Calculated properties

r2SCAN meta-GGA gives grain-boundary Cu in fcc Al (Σ19 symmetric tilt, (331) plane, [1-10] axis) (solute concentration at the boundary of 1 atom/0.87 nm²) (remark: not checked against measurements) a surface segregation energy from a substitutional site in bulk Al, solute at its most stable site on either fracture surface (negative if bound) of -0.12 eV.